Calculated properties

Compound & System & Method & Remark & Result \\
\hline
splitting of surface-bound Si$_{2}$H$_{6}$ into 2 surface-bound SiH$_{3}$ fragments on molybdenum(321) with a pre-existing fluorine coverage of 10.8 atoms per nm² & slab area 1.11 × 10⁻¹⁴ cm² per cell & optB88-vdW//rev-vdW-DF2 & the same calculation in rev-vdW-DF2 missed its lab check on clean surfaces' barriers; the layer rearranges into a higher form than its reference, and a lower one may exist; the barrier may be too low, as DFT didn't follow the whole path & reverse reaction barrier with respect to separately adsorbed products 1.12 eV; transition-state energy relative to the gas-phase reactant -0.29 eV \\
CH$_{2}$NC* → CH$_{2}$* + CN* on the Al/Cu-terminated η2-CuAl(001) surface, indexed with b < c < a & - & RPBE//rev-vdW-DF2 & not checked against measurements & reaction energy at infinite separation of the adsorbed species -0.81 eV \\